Calculated properties

PBEsol ΔSCF on r2SCAN+rVV10 geometries gives a surface N atom (bonded to 2 H and 2 Si; donating an H bond to Cl; 1.0 Å below the adsorbate-free surface's top heavy atom) beside reacted HCl (split into Cl (with no bond to the surface) and H (on N)) on Si3N4 (amorphous, 4.3 NH2 + 4.3 NH per nm²) (coverage 0.86 per nm²) (remark: its lab check passed, but had no case like this; one small patch, and a learned potential made the glass; the surface is metastable, as it has a lower form; other products may be lower) a N 1s BE (vs. E_vac of the adsorbate-free surface, one-point calibration to experiment) of 403.36 eV and a N 1s core-level shift with respect to the substrate line of 2.19 eV.
r2SCAN ΔSCF on r2SCAN+rVV10 geometries predicts that an N atom (in a molecule with no bond to the surface; bonded to 2 H and C; accepting an H bond from O, donating an H bond to O) of intact adsorbed BuNH2 on OH-terminated α-cristobalite SiO2(101) bearing 4.9 single Si–OH groups per square nanometer (coverage 0.61 per nm²) (remark: its lab check passed, but had no case like this) has a N 1s BE (vs. E_vac of the adsorbate-free surface, one-point calibration to experiment) of 405.33 eV.